When Sn2SeSO10 (space group C2, monoclinic) (at 4.5 GPa) is calculated with DD-r2SCANH, the theoretical band gap E_g is 6.2 eV.
When La2Si2O7 (lanthanum pyrosilicate) (space group C2/m, monoclinic) is calculated with CHGNet 0.3.0 (machine-learned potential) (remark: doubtful: the cell is unstable against strain in DFT), the compression modulus is 110 GPa.